Calculated properties

At the PET-MAD-S 1.6 (machine-learned potential) level, PdPtSbCd in P3m1 shows a softest optical mode frequency at q = 0 (negative if unstable) of 102.3 cm⁻¹.

At the DFT (PBEsol) level, HfZrTi2O8 in C222 shows a softest optical mode frequency at q = 0 (negative if unstable) of -119.3 cm⁻¹, a direction-averaged optical dielectric constant of 5.507 and a n_avg (long-wavelength limit, mean over directions) of 2.347.